DFT results

Calculations on Ni7O8 (space group No. 225) with r²SCANh yield an energy of formation of -1.41 eV/atom. Calculations on VWO4 (space group P-1) with HSEsol yield an energy of formation of -2.40 eV/atom. Calculations on ThPtAu (space group No. 187) with r²SCAN+rVV10 yield an energy of formation of -0.90 eV/atom. Calculations on (As2)(S6)2(As4O6)2 (space group No. 166) with HSE06+D3 yield an energy of formation of -0.58 eV/atom.